At the r²SCAN+D3(BJ) level, monoclinic TiZr2Se6 (space group C2/m) shows a mean spacing of the layers of 6.116 Å.
At the PBE+D3(BJ) level, monoclinic Sb4S3Te3 (space group Cm) shows a mean spacing of the layers of 9.547 Å.
At the PBE+D3(BJ) level, monoclinic In2SeS (space group C2/m) shows a mean spacing of the layers of 4.066 Å.
According to PBE+D3(BJ), monoclinic SnTiS4 (space group P2/m) has a mean spacing of the layers of 5.581 Å.